Simulation summary

| compound | theory | remark | valence offset (film less substrate) [eV] | conduction offset (film less substrate) [eV] |
|---|---|---|---|---|
| F-43m ZnSe(100) on C2/c CaAl4O7(100) | r2SCAN+rVV10 with HSE06 band edges | - | 2.50 | -1.04 |
| tetragonal HgCdTe₂(001) [zincblende (100)] on top of tetragonal CaO₂(001) | r2SCAN+rVV10 with HSE06 band edges | - | 1.77 | -2.91 |
| cubic BAs(111)B on top of trigonal Pr₂O₂S(0001) | r2SCAN+rVV10 with HSE06 band edges | 4f levels left out | 2.58 | 0.454 |
| cubic SrTiO₃(100) on top of cubic NaCl(100) | r2SCAN+rVV10 with HSE06 band edges | - | 0.124 | -3.23 |
| Fd-3m Mg2GeO4(111) on P63/m Ba4Ta2O9(0001) | r2SCAN+rVV10 with HSE06 band edges | - | 0.369 | 0.0181 |
| cubic AlP(110) on top of monoclinic Lu₂WO₆(001) | r2SCAN+rVV10 with HSE06 band edges | - | 2.97 | 0.494 |
| ReO3-type ScF₃(110) on top of tetragonal CuInS₂(110) | r2SCAN+rVV10 with HSE06 band edges | - | -5.40 | 2.20 |
| cubic Rb₂S(111) on top of cubic Si(110), lattice match 2 | r2SCAN+rVV10 with HSE06 band edges | - | -0.0394 | 1.80 |
| orthorhombic MoO₃(100) on top of tetragonal AuI(001) | r2SCAN+rVV10 with HSE06 band edges | - | -2.53 | -1.43 |
| Fm-3m PbS(110) on Ama2 Sr2SnS4(100) | r2SCAN+rVV10 with HSE06 band edges | - | 1.97 | -1.17 |
| cubic RuTe₂(111) on top of tetragonal CdAs₂(100) | r2SCAN+rVV10 with HSE06 band edges | - | -0.195 | -0.404 |
| orthorhombic SrZnO₂(001) on top of CaFe2O4-type SrY₂O₄(100), lattice match 2 | r2SCAN+rVV10 with HSE06 band edges | - | -0.0695 | -1.52 |
| Pn-3m Cu2O(111) on 6H SiC(0001)A, fit 2 | r2SCAN+rVV10 with HSE06 band edges | - | 0.580 | -0.383 |
| cubic KBr(100) on top of cubic SiC₂N₄(100) | r2SCAN+rVV10 with HSE06 band edges | - | -0.231 | -0.278 |
| F-43m TiPtSn(100) on I-4 Cu2ZnGeTe4(100), fit 2 | r2SCAN+rVV10 with HSE06 band edges | - | -0.282 | 0.534 |
| P63/mmc InSe(0001) on I41/amd TbPO4(100) | r2SCAN+rVV10 with HSE06 band edges | 4f levels left out | 3.09 | -3.70 |
| trigonal Si₃N₄(101̄0) on top of cubic KMgF₃(110) | r2SCAN+rVV10 with HSE06 band edges | - | 3.80 | 0.146 |
| cubic NaCl(110) on top of tetragonal CuInS₂(110) | r2SCAN+rVV10 with HSE06 band edges | - | -3.08 | 2.42 |
| cubic PbSe(110) on top of cubic Cu₃TaS₄(110) | r2SCAN+rVV10 with HSE06 band edges | - | 0.574 | -1.96 |
| tetragonal PrOCl(001) on top of tetragonal Cu₂ZnGeSe₄(001) | r2SCAN+rVV10 with HSE06 band edges | 4f levels left out | -2.91 | 2.18 |
| zircon-type ZrSiO₄(100) on top of trigonal CaZn₂P₂(0001) | r2SCAN+rVV10 with HSE06 band edges | - | -4.55 | 0.440 |
| cubic MgSe(100) on top of TiO₂(112) [I4₁/amd] | r2SCAN+rVV10 with HSE06 band edges | - | 2.44 | 1.38 |
| NaCl-type NaH(100) on top of trigonal BaMg₂Bi₂(0001), lattice match 2 | r2SCAN+rVV10 with HSE06 band edges | - | -2.80 | 1.52 |
| orthorhombic SnWO₄(010) on top of rhombohedral IrF₃(011̄2) | r2SCAN+rVV10 with HSE06 band edges | - | -0.343 | -1.80 |